Simulation summary

HSE06@PBE gives Ta replacing W (TaW) in triclinic potassium tungstate (P$\bar{1}$, no. 2) (on 1 of 4 sublattice sites) a computed widest band gap in the vicinity of the Fermi level of 4.558 eV, a computed occupied-unoccupied gap of 1.194 eV, a net μ$_{spin}$ per cell of 1 μB and a max. atomic spin moment m$_s$ of 0.305 μB.
SevenNet-l3i5 (machine-learned potential) predicts that a neutral Ni-on-Si antisite (NiSi) (next to 2 Co, 4 Si and 2 Ti) in orthorhombic Ti$_2$CoNiSi$_8$ (Cmmm, no. 65) (24-atom cell, chemical potentials of the pure elements) (remark: doubtful: it relaxed to a cell whose proportions differ from the given one's by over 8%) has an energy of formation of 0.7 eV.